Relaxed structures from a DFT study of these cases:
- B on Si's site with added H near the interface of pseudomorphic Si0.75Ge0.25 on Si(001)
- B on Si's site near the interface of pseudomorphic Si0.75Ge0.25 on Si(001)

They can include metastable forms and reference structures, such as a clean host or a free molecule. Learned potentials proposed many of the starting structures, and made any amorphous part.

A periodic cell (BGe30HSi209, charge -2), relaxed in r2SCAN:
241
Lattice="12.174 0 0 0 12.174 0 0 0 32.9198" pbc="T T T"
Si 7.914 0.601 0.673
Si 11.563 1.853 0.68
Si 3.038 3.032 0.698
Si 6.678 4.286 0.672
Ge 10.34 5.479 0.699
Si 1.829 6.685 0.697
Si 5.469 7.927 0.692
Ge 9.121 9.136 0.699
Ge 0.629 10.31 0.676
Si 4.272 11.564 0.699
Si 6.106 6.109 2.042
Ge 0.014 0.025 2.078
Si 3.662 1.215 2.07
Ge 7.309 2.445 2.072
Si 10.967 3.635 2.093
Si 2.408 4.851 2.052
Si 9.75 7.312 2.11
Si 1.23 8.482 2.099
Si 4.858 9.739 2.078
Si 8.474 10.98 2.076
Ge 4.25 5.498 3.432
Si 7.911 6.711 3.43
Si 1.865 0.611 3.46
Si 5.471 1.799 3.455
Si 9.163 3.031 3.469
Si 0.602 4.277 3.452
Si 11.581 7.897 3.47
Si 3.041 9.137 3.46
Si 6.673 10.355 3.454
Ge 10.308 11.569 3.49
Si 6.09 0.005 4.837
Ge 8.534 4.879 4.85
Si 3.614 7.32 4.838
Si 7.297 8.518 4.787
Si 10.975 9.712 4.827
Si 2.468 10.976 4.822
Si 9.722 1.245 4.89
Ge 1.212 2.437 4.865
Ge 4.871 3.628 4.873
Si 0.006 6.079 4.853
Si 7.89 0.642 6.224
Si 1.824 6.685 6.225
Ge 5.482 7.886 6.205
Ge 9.136 9.082 6.203
Ge 0.621 10.369 6.224
Si 4.263 11.617 6.202
Si 11.537 1.827 6.27
Si 3.032 3.052 6.283
Si 6.709 4.255 6.263
Si 10.383 5.467 6.252
Si 0.002 0.03 7.646
Si 3.658 1.227 7.623
Si 7.306 2.441 7.624
Si 10.961 3.653 7.642
Si 2.432 4.88 7.627
Si 6.083 6.055 7.629
Si 9.725 7.251 7.622
Si 1.212 8.501 7.587
Ge 4.884 9.788 7.604
Ge 8.54 10.977 7.618
Si 1.836 0.632 8.997
Si 5.479 1.856 8.987
Si 9.128 3.033 9.004
Si 0.616 4.268 9.008
Si 4.264 5.448 8.995
Si 7.907 6.652 8.983
Ge 11.558 7.917 9.009
Ge 3.008 9.146 9.008
Si 6.712 10.357 9.009
Si 10.378 11.578 9.03
Ge 6.119 0.029 10.387
Si 9.734 1.215 10.378
Si 1.255 2.455 10.371
Si 4.87 3.647 10.391
Si 8.49 4.847 10.365
Si 0.028 6.078 10.394
Ge 3.662 7.271 10.418
Ge 7.317 8.506 10.388
Si 10.956 9.764 10.419
Si 2.381 10.989 10.384
Ge 10.324 5.51 11.749
Si 7.953 0.631 11.8
Ge 11.591 1.8 11.759
Si 3.05 3.055 11.772
Si 6.691 4.26 11.765
Si 1.812 6.675 11.805
Si 5.501 7.876 11.809
Si 9.141 9.164 11.792
Si 0.61 10.345 11.781
Ge 4.224 11.58 11.777
Si 7.323 2.457 13.143
Si 1.242 8.527 13.14
Si 3.617 1.243 13.167
Ge 10.958 3.661 13.195
Si 2.451 4.865 13.163
Si 6.097 6.064 13.175
Si 9.703 7.341 13.155
Ge 4.883 9.714 13.2
Si 8.533 10.976 13.171
Si 0.013 12.137 13.177
Si 1.83 0.575 14.536
Ge 5.482 1.832 14.549
Si 0.652 4.258 14.54
Si 4.265 5.477 14.548
Si 7.911 6.707 14.543
Ge 11.558 7.948 14.529
Si 10.357 11.563 14.539
Si 9.092 3.077 14.558
Si 3.022 9.107 14.571
Si 6.735 10.361 14.571
Ge 9.724 1.23 15.936
Ge 1.233 2.418 15.94
Si 4.87 3.679 15.949
Si 8.512 4.896 15.929
Ge 0.027 6.073 15.945
Si 3.66 7.295 15.929
Si 7.318 8.525 15.925
Si 10.951 9.777 15.944
Si 2.435 10.944 15.923
Si 6.092 12.154 15.95
Si 7.892 0.593 17.334
Si 11.563 1.837 17.345
Si 3.074 3.043 17.333
Si 6.693 4.29 17.303
Si 10.334 5.468 17.311
Si 1.866 6.703 17.332
Si 5.488 7.92 17.287
Si 9.136 9.133 17.3
Si 0.611 10.36 17.301
Si 4.256 11.559 17.295
Si 0.006 0.004 18.679
Si 3.645 1.198 18.684
Si 7.301 2.451 18.657
Si 10.964 3.671 18.697
Si 2.449 4.867 18.686
Si 6.066 6.101 18.681
Si 9.756 7.307 18.66
Si 1.234 8.537 18.671
Si 4.868 9.737 18.655
Si 8.533 10.944 18.693
Si 5.481 1.838 20.019
Si 9.13 3.037 20.031
Si 7.923 6.697 20.009
Si 11.576 7.918 20.035
Si 3.058 9.144 20.037
Si 6.692 10.341 20.032
Si 1.822 0.57 20.065
Si 0.621 4.296 20.061
Si 4.232 5.519 20.069
Si 10.377 11.54 20.055
Si 6.102 0.023 21.375
Si 9.751 1.207 21.387
Si 1.223 2.437 21.378
Si 4.865 3.665 21.379
Si 8.528 4.871 21.381
Si 0.05 6.136 21.439
Si 7.333 8.51 21.38
Si 11.023 9.731 21.443
Si 3.609 7.355 21.461
Si 2.43 10.905 21.463
Si 7.93 0.584 22.744
Si 11.588 1.789 22.742
Si 3.025 3.107 22.743
Si 6.703 4.247 22.738
Si 10.363 5.481 22.732
Si 5.526 7.866 22.718
Si 9.152 9.12 22.74
Si 4.263 11.655 22.718
H 3.38 9.256 22.784
Si 1.757 6.933 22.906
Si 0.691 10.134 22.905
Si 4.595 9.659 23.902
Si 3.643 1.276 24.094
Si 7.311 2.418 24.089
Si 10.975 3.639 24.087
Si 2.411 4.963 24.072
Si 6.124 6.074 24.101
Si 9.797 7.312 24.11
B 1.169 8.514 24.123
Si 8.476 10.919 24.114
Si 0.012 12.098 24.076
Si 11.741 7.974 25.305
Si 2.788 9.051 25.301
Si 1.817 0.6 25.441
Si 9.139 3.041 25.444
Si 0.622 4.275 25.448
Si 4.261 5.494 25.442
Si 6.556 10.297 25.367
Si 10.335 11.55 25.438
Si 5.479 1.827 25.455
Si 7.948 6.706 25.452
Si 3.609 7.348 26.747
Si 2.42 10.902 26.748
Si 9.736 1.207 26.8
Si 1.217 2.434 26.795
Si 4.871 3.662 26.798
Si 8.528 4.87 26.805
Si 0.003 6.136 26.757
Si 7.29 8.545 26.772
Si 10.979 9.704 26.754
Si 6.082 12.138 26.772
Si 7.893 0.602 28.142
Si 10.364 5.495 28.137
Si 1.829 6.69 28.141
Si 5.455 7.92 28.113
Si 9.137 9.122 28.121
Si 0.6 10.356 28.138
Si 4.242 11.541 28.12
Si 11.564 1.83 28.158
Si 3.045 3.042 28.155
Si 6.694 4.263 28.16
Si 3.649 1.2 29.497
Si 7.298 2.428 29.514
Si 10.96 3.666 29.512
Si 2.432 4.872 29.512
Si 6.065 6.1 29.496
Si 9.731 7.308 29.503
Si 1.219 8.525 29.498
Si 4.87 9.733 29.494
Si 8.528 10.951 29.495
Si 0 12.173 29.513
Si 1.827 0.607 30.875
Si 5.468 1.819 30.876
Si 9.126 3.046 30.87
Si 0.615 4.263 30.879
Si 4.254 5.48 30.879
Si 7.895 6.702 30.857
Si 11.565 7.91 30.857
Si 3.051 9.124 30.865
Si 6.695 10.346 30.858
Si 10.345 11.574 30.867
Si 9.741 1.222 32.241
Si 1.22 2.434 32.241
Si 4.855 3.649 32.242
Si 8.491 4.872 32.216
Si 0.018 6.1 32.231
Si 3.648 7.305 32.249
Si 7.274 8.518 32.224
Si 10.952 9.736 32.204
Si 2.474 10.958 32.223
Si 6.089 12.167 32.237

A periodic cell (BGe30HSi209, charge -1, net moment 1 μB), relaxed in r2SCAN:
241
Lattice="12.174 0 0 0 12.174 0 0 0 32.9198" pbc="T T T"
Si 7.909 0.605 0.676
Si 11.559 1.858 0.68
Si 3.033 3.036 0.699
Si 6.673 4.288 0.675
Ge 10.334 5.478 0.701
Si 1.824 6.687 0.7
Si 5.465 7.928 0.695
Ge 9.117 9.136 0.703
Ge 0.625 10.311 0.681
Si 4.268 11.566 0.701
Si 6.101 6.11 2.046
Ge 0.009 0.029 2.078
Si 3.656 1.217 2.07
Ge 7.303 2.447 2.074
Si 10.961 3.636 2.096
Si 2.403 4.853 2.055
Si 9.746 7.311 2.111
Si 1.226 8.483 2.101
Si 4.854 9.741 2.079
Si 8.469 10.982 2.077
Ge 4.245 5.499 3.433
Si 7.907 6.711 3.432
Si 1.86 0.612 3.46
Si 5.465 1.8 3.456
Si 9.157 3.031 3.471
Si 0.597 4.277 3.453
Si 11.576 7.896 3.471
Si 3.037 9.138 3.461
Si 6.668 10.356 3.455
Ge 10.303 11.57 3.49
Si 6.085 0.005 4.836
Si 3.609 7.321 4.838
Si 7.292 8.518 4.787
Si 10.969 9.712 4.826
Si 2.462 10.976 4.822
Si 9.716 1.245 4.89
Ge 1.206 2.437 4.864
Ge 4.865 3.629 4.874
Ge 8.528 4.88 4.851
Si 0.001 6.079 4.854
Si 7.884 0.641 6.223
Si 1.82 6.684 6.225
Ge 5.477 7.886 6.205
Ge 9.132 9.082 6.202
Ge 0.616 10.368 6.222
Si 4.258 11.616 6.201
Si 11.532 1.827 6.269
Si 3.027 3.051 6.282
Si 6.704 4.254 6.262
Si 10.379 5.466 6.251
Si 12.17 0.029 7.644
Si 3.653 1.226 7.622
Si 7.301 2.44 7.623
Si 10.955 3.652 7.641
Si 2.426 4.879 7.626
Si 6.078 6.055 7.627
Si 9.72 7.25 7.621
Si 1.206 8.5 7.585
Ge 4.879 9.787 7.602
Ge 8.535 10.976 7.616
Si 1.831 0.63 8.994
Si 5.474 1.854 8.985
Si 9.123 3.031 9.001
Si 0.611 4.266 9.006
Si 4.26 5.446 8.993
Si 7.902 6.65 8.98
Ge 11.553 7.916 9.007
Ge 3.004 9.144 9.004
Si 6.707 10.355 9.006
Si 10.373 11.576 9.027
Ge 6.114 0.027 10.384
Si 9.729 1.213 10.375
Si 1.25 2.453 10.367
Si 4.865 3.645 10.389
Si 8.485 4.845 10.362
Si 0.023 6.076 10.391
Ge 3.657 7.269 10.414
Ge 7.312 8.504 10.385
Si 10.951 9.762 10.416
Si 2.377 10.987 10.38
Ge 10.319 5.508 11.745
Si 7.949 0.628 11.796
Ge 11.587 1.798 11.755
Si 3.044 3.053 11.768
Si 6.686 4.256 11.763
Si 1.808 6.672 11.8
Si 5.496 7.872 11.804
Si 9.136 9.161 11.788
Si 0.606 10.343 11.777
Ge 4.22 11.578 11.772
Si 7.32 2.453 13.14
Si 1.238 8.524 13.133
Si 3.612 1.24 13.161
Ge 10.953 3.659 13.19
Si 2.446 4.862 13.16
Si 6.092 6.06 13.171
Si 9.698 7.337 13.15
Ge 4.879 9.711 13.193
Si 8.529 10.972 13.166
Si 0.01 12.135 13.173
Si 1.827 0.573 14.531
Ge 5.477 1.828 14.543
Si 0.646 4.256 14.536
Si 4.26 5.472 14.543
Si 7.905 6.702 14.538
Ge 11.554 7.944 14.521
Si 10.354 11.559 14.533
Si 9.089 3.073 14.555
Si 3.018 9.104 14.563
Si 6.73 10.357 14.563
Ge 9.724 1.225 15.931
Ge 1.229 2.416 15.934
Si 4.866 3.674 15.943
Si 8.507 4.891 15.924
Ge 0.019 6.071 15.941
Si 3.655 7.292 15.92
Si 7.313 8.522 15.917
Si 10.949 9.771 15.935
Si 2.431 10.94 15.915
Si 6.089 12.15 15.941
Si 7.888 0.59 17.324
Si 11.563 1.832 17.341
Si 3.07 3.042 17.327
Si 6.689 4.281 17.298
Si 10.326 5.465 17.307
Si 1.86 6.7 17.324
Si 5.481 7.916 17.279
Si 9.133 9.128 17.289
Si 0.608 10.354 17.294
Si 4.252 11.552 17.286
Si 3.651 1.195 18.674
Si 7.301 2.444 18.653
Si 10.958 3.665 18.688
Si 2.44 4.866 18.68
Si 6.067 6.1 18.671
Si 9.744 7.304 18.654
Si 1.221 8.528 18.666
Si 4.865 9.733 18.652
Si 8.533 10.941 18.674
Si 0.004 12.168 18.676
Si 5.48 1.833 20.015
Si 9.127 3.036 20.026
Si 7.912 6.698 20.01
Si 11.564 7.909 20.025
Si 3.047 9.136 20.029
Si 6.694 10.343 20.012
Si 10.367 11.539 20.045
Si 1.825 0.578 20.053
Si 0.615 4.285 20.052
Si 4.24 5.5 20.055
Si 6.097 0.007 21.362
Si 9.748 1.206 21.381
Si 1.219 2.431 21.381
Si 4.863 3.655 21.383
Si 8.522 4.87 21.375
Si 0.034 6.123 21.424
Si 3.589 7.317 21.428
Si 7.305 8.521 21.373
Si 11.005 9.724 21.423
Si 2.404 10.913 21.435
Si 7.918 0.598 22.732
Si 11.584 1.782 22.743
Si 3.029 3.075 22.745
Si 6.696 4.26 22.734
Si 10.355 5.475 22.729
Si 5.475 7.9 22.716
Si 9.138 9.114 22.728
Si 4.272 11.569 22.719
Si 1.746 6.897 22.887
Si 0.671 10.13 22.886
Si 3.637 1.221 24.09
Si 7.306 2.429 24.088
Si 10.971 3.635 24.084
Si 2.413 4.94 24.072
Si 6.1 6.092 24.091
Si 9.801 7.314 24.1
B 1.174 8.496 24.075
Si 4.853 9.72 24.07
Si 8.513 10.94 24.089
Si 0.02 12.093 24.078
H 2.895 10.52 24.331
Si 2.773 9.15 25.235
Si 11.754 7.973 25.289
Si 5.469 1.831 25.44
Si 9.135 3.042 25.442
Si 0.616 4.278 25.447
Si 4.253 5.497 25.438
Si 7.945 6.706 25.436
Si 6.673 10.335 25.448
Si 10.348 11.558 25.447
Si 1.809 0.6 25.458
Si 0.003 6.143 26.749
Si 3.619 7.361 26.732
Si 10.989 9.701 26.749
Si 9.735 1.214 26.802
Si 1.21 2.444 26.797
Si 4.862 3.664 26.794
Si 8.523 4.873 26.798
Si 7.306 8.518 26.801
Si 2.393 10.925 26.798
Si 6.07 12.171 26.799
Si 10.361 5.502 28.13
Si 1.826 6.713 28.129
Si 5.448 7.924 28.12
Si 9.154 9.126 28.13
Si 4.235 11.545 28.143
Si 7.901 0.607 28.155
Si 11.561 1.837 28.162
Si 3.038 3.05 28.156
Si 6.689 4.264 28.154
Si 0.583 10.353 28.17
Si 12.165 0.009 29.523
Si 3.641 1.213 29.507
Si 7.293 2.435 29.517
Si 10.955 3.673 29.51
Si 2.432 4.888 29.503
Si 6.059 6.097 29.495
Si 9.73 7.304 29.507
Si 1.213 8.524 29.513
Si 4.868 9.734 29.507
Si 8.529 10.952 29.503
Si 1.822 0.612 30.881
Si 5.465 1.824 30.88
Si 9.122 3.051 30.87
Si 0.613 4.273 30.872
Si 4.249 5.485 30.88
Si 7.89 6.704 30.857
Si 11.559 7.908 30.866
Si 3.047 9.126 30.874
Si 6.695 10.347 30.864
Si 10.341 11.579 30.878
Si 9.735 1.228 32.245
Si 1.215 2.444 32.239
Si 4.849 3.654 32.245
Si 8.484 4.874 32.218
Si 0.013 6.099 32.236
Si 7.272 8.517 32.228
Si 10.949 9.738 32.209
Si 2.469 10.962 32.228
Si 6.086 12.17 32.239
Si 3.644 7.307 32.255

A periodic cell (BGe30HSi209), relaxed in r2SCAN:
241
Lattice="12.174 0 0 0 12.174 0 0 0 32.9198" pbc="T T T"
Si 7.9 0.605 0.68
Si 11.549 1.854 0.689
Si 3.025 3.035 0.703
Si 6.665 4.286 0.677
Ge 10.323 5.479 0.706
Si 1.815 6.687 0.705
Si 5.457 7.928 0.699
Ge 9.105 9.137 0.709
Ge 0.615 10.313 0.687
Si 4.259 11.566 0.706
Si 6.093 6.109 2.047
Ge 0 0.028 2.086
Si 3.649 1.218 2.074
Ge 7.296 2.448 2.078
Si 10.954 3.637 2.098
Si 2.395 4.853 2.057
Si 9.737 7.312 2.115
Si 1.218 8.484 2.104
Si 4.846 9.742 2.082
Si 8.46 10.984 2.082
Ge 4.238 5.5 3.435
Si 7.898 6.712 3.433
Si 1.853 0.614 3.463
Si 5.457 1.802 3.458
Si 9.15 3.033 3.473
Si 0.59 4.279 3.455
Si 11.568 7.898 3.473
Si 3.029 9.14 3.463
Si 6.66 10.357 3.458
Ge 10.294 11.57 3.494
Si 6.078 0.008 4.838
Si 3.603 7.323 4.839
Si 7.285 8.52 4.788
Si 10.963 9.713 4.828
Si 2.456 10.978 4.823
Si 9.71 1.248 4.891
Ge 1.2 2.439 4.865
Ge 4.859 3.631 4.875
Ge 8.522 4.882 4.851
Si 12.169 6.081 4.854
Si 7.878 0.644 6.223
Si 1.814 6.687 6.224
Ge 5.471 7.889 6.205
Ge 9.125 9.084 6.203
Ge 0.61 10.371 6.222
Si 4.252 11.619 6.201
Si 11.526 1.83 6.269
Si 3.021 3.054 6.282
Si 6.698 4.257 6.262
Si 10.373 5.469 6.251
Si 12.166 0.032 7.643
Si 3.648 1.23 7.62
Si 7.296 2.444 7.621
Si 10.951 3.655 7.639
Si 2.422 4.883 7.624
Si 6.074 6.058 7.626
Si 9.715 7.254 7.62
Si 1.202 8.504 7.584
Ge 4.874 9.79 7.601
Ge 8.53 10.98 7.615
Si 1.826 0.635 8.992
Si 5.47 1.859 8.982
Si 9.119 3.036 8.999
Si 0.607 4.271 9.003
Si 4.255 5.45 8.99
Si 7.898 6.655 8.978
Ge 11.548 7.92 9.004
Ge 2.999 9.149 9.002
Si 6.703 10.359 9.004
Si 10.368 11.58 9.024
Ge 6.111 0.032 10.38
Si 9.726 1.218 10.371
Si 1.247 2.458 10.363
Si 4.862 3.65 10.384
Si 8.481 4.849 10.358
Si 0.02 6.081 10.387
Ge 3.654 7.274 10.41
Ge 7.309 8.509 10.381
Si 10.948 9.768 10.412
Si 2.374 10.992 10.376
Ge 11.584 1.805 11.75
Ge 10.316 5.514 11.739
Si 7.945 0.634 11.792
Si 3.042 3.058 11.763
Si 6.683 4.262 11.758
Si 1.805 6.678 11.794
Si 5.493 7.878 11.799
Si 9.133 9.168 11.783
Si 0.603 10.349 11.771
Ge 4.217 11.584 11.766
Si 7.318 2.46 13.134
Si 9.696 7.344 13.144
Si 1.236 8.531 13.126
Si 3.611 1.246 13.155
Ge 10.951 3.666 13.183
Si 2.444 4.869 13.152
Si 6.09 6.066 13.164
Ge 4.877 9.718 13.186
Si 8.527 10.979 13.16
Si 0.008 12.143 13.166
Si 1.825 0.581 14.525
Ge 5.476 1.835 14.536
Si 9.088 3.082 14.547
Si 0.645 4.263 14.527
Si 4.258 5.479 14.535
Si 7.904 6.711 14.53
Ge 11.553 7.953 14.512
Si 10.353 11.568 14.525
Si 3.017 9.111 14.555
Si 6.728 10.365 14.556
Ge 9.725 1.235 15.922
Ge 1.228 2.425 15.927
Si 4.864 3.681 15.934
Si 8.507 4.901 15.916
Ge 0.021 6.08 15.929
Si 3.655 7.3 15.911
Si 7.312 8.53 15.909
Si 10.948 9.78 15.926
Si 2.43 10.948 15.906
Si 6.089 12.158 15.934
Si 7.89 0.6 17.314
Si 11.562 1.844 17.333
Si 3.068 3.052 17.32
Si 6.686 4.293 17.287
Si 10.33 5.473 17.293
Si 1.861 6.709 17.312
Si 5.48 7.925 17.269
Si 9.133 9.137 17.279
Si 0.608 10.363 17.283
Si 4.251 11.562 17.276
Si 7.304 2.458 18.637
Si 9.752 7.313 18.638
Si 4.865 9.743 18.64
Si 0.003 0.003 18.664
Si 3.649 1.203 18.665
Si 10.959 3.678 18.68
Si 2.44 4.878 18.673
Si 6.066 6.111 18.662
Si 1.222 8.537 18.653
Si 8.539 10.952 18.664
Si 1.82 0.591 20.044
Si 5.481 1.856 19.996
Si 9.126 3.049 20.014
Si 0.616 4.297 20.044
Si 7.925 6.697 19.987
Si 11.57 7.915 20.014
Si 3.047 9.145 20.016
Si 6.696 10.353 19.996
Si 10.372 11.548 20.039
Si 4.239 5.512 20.05
Si 6.11 0.031 21.336
Si 7.335 8.525 21.339
Si 9.747 1.219 21.365
Si 1.214 2.442 21.371
Si 4.862 3.669 21.376
Si 8.522 4.879 21.368
Si 0.035 6.134 21.419
Si 3.58 7.334 21.423
Si 11.014 9.728 21.413
Si 2.391 10.916 21.42
Si 7.921 0.618 22.724
Si 11.576 1.799 22.73
Si 3.022 3.091 22.732
Si 6.693 4.274 22.728
Si 10.356 5.479 22.721
Si 5.506 7.883 22.668
Si 9.15 9.122 22.718
Si 4.253 11.645 22.667
Si 1.745 6.902 22.89
Si 0.665 10.151 22.887
Si 5.133 9.848 23.873
Si 3.639 1.254 24.093
Si 7.307 2.444 24.084
Si 10.965 3.642 24.082
Si 2.402 4.942 24.071
Si 6.098 6.102 24.099
Si 9.787 7.314 24.088
B 1.152 8.51 24.08
Si 8.565 10.967 24.071
Si 0.018 12.116 24.065
H 3.912 9.435 24.773
Si 11.718 7.97 25.306
Si 1.805 0.612 25.436
Si 5.474 1.842 25.439
Si 9.133 3.048 25.442
Si 0.608 4.273 25.447
Si 4.243 5.486 25.433
Si 7.944 6.706 25.439
Si 2.529 8.97 25.483
Si 6.76 10.376 25.462
Si 10.371 11.575 25.453
Si 6.066 0.013 26.8
Si 9.729 1.222 26.805
Si 1.205 2.441 26.801
Si 4.857 3.663 26.8
Si 8.513 4.871 26.802
Si 12.16 6.131 26.758
Si 3.581 7.293 26.791
Si 7.296 8.512 26.799
Si 10.968 9.706 26.758
Si 2.364 10.941 26.792
Si 10.345 5.499 28.139
Si 5.434 7.931 28.125
Si 9.135 9.128 28.141
Si 4.23 11.533 28.133
Si 7.897 0.613 28.162
Si 11.554 1.837 28.167
Si 3.032 3.043 28.159
Si 6.681 4.265 28.159
Si 1.786 6.675 28.178
Si 0.558 10.354 28.179
Si 12.152 0.013 29.535
Si 3.633 1.203 29.503
Si 7.284 2.438 29.523
Si 10.946 3.672 29.517
Si 2.418 4.859 29.533
Si 6.049 6.098 29.497
Si 9.72 7.306 29.513
Si 1.201 8.524 29.524
Si 4.855 9.735 29.515
Si 8.517 10.956 29.51
Si 1.815 0.609 30.884
Si 5.455 1.819 30.88
Si 9.114 3.051 30.876
Si 0.596 4.262 30.892
Si 4.241 5.483 30.887
Si 7.878 6.706 30.861
Si 11.545 7.911 30.875
Si 3.036 9.125 30.882
Si 6.684 10.349 30.87
Si 10.329 11.578 30.886
Si 4.842 3.65 32.247
Si 8.475 4.875 32.221
Si 0.003 6.1 32.242
Si 7.261 8.518 32.232
Si 10.937 9.739 32.219
Si 2.459 10.961 32.235
Si 6.076 12.17 32.245
Si 9.725 1.229 32.252
Si 1.206 2.435 32.251
Si 3.635 7.305 32.26
